According to r2SCAN with semicore states, a Zn atom (bonded to 4 O at 1.91 to 2.07 Å) in reduced-density amorphous InGaZnO$_4$ (ρ = 4.75 g cm⁻³) (non-defective cell, melt-quench realization 4) (remark: such values missed their lab check; a learned potential made the glass) has a C_Q(⁶⁷Zn) of 21.2 MHz.